DFT-PBEsol run on InPd₂La₂ [P4/mbm, #127] finished: ρ(300 K) = 53.2 μΩ cm
DFT-r2SCAN run on CoMoB [Pnma, #62] finished: ρ(300 K) = 40.4 μΩ cm
DFT-PBEsol run on CsCl-type BePd finished: ρ(300 K) = 9.6 μΩ cm
DFT-r2SCAN run on ZnCuBa₂ [P6₃/mmc, #194] finished: ρ(300 K) = 48.2 μΩ cm
DFT-PBEsol run on V5B6 [Cmmm] finished: ρ(300 K) = 11.4 μΩ cm
DFT-r2SCAN run on Ni₂CaLiGe₂ [Pmn2₁, #31] finished: ρ(300 K) = 24.9 μΩ cm
DFT-PBEsol run on BaPtAs [P213] finished: ρ(300 K) = 148.3 μΩ cm
DFT-r2SCAN run on Al₃Cu₂Ba [P6/mmm, #191] finished: ρ(300 K) = 17.1 μΩ cm
DFT-r2SCAN run on Al₃Cu₇Pr₂ [P2/m, #10] finished: ρ(300 K) = 19.3 μΩ cm
DFT-r2SCAN run on Ni3Sb2Te2 [Cm] finished: ρ(300 K) = 21.7 μΩ cm
DFT-r2SCAN run on La2Rh3Ga5 [Ibam] finished: ρ(300 K) = 77.4 μΩ cm
DFT-r2SCAN run on TiHf₅C₆ [C2/m, #12] finished: ρ(300 K) = 15.0 μΩ cm
DFT-r2SCAN run on CuRhCa [Imma, #74] finished: ρ(300 K) = 30.5 μΩ cm
DFT-r2SCAN run on W3Mo13 [Amm2] finished: ρ(300 K) = 7.3 μΩ cm
DFT-PBEsol run on Ni6Zn5Al [P2/m] finished: ρ(300 K) = 4.4 μΩ cm
DFT-r2SCAN run on Al₇Mg₆ [R3̄m, #166] finished: ρ(300 K) = 10.0 μΩ cm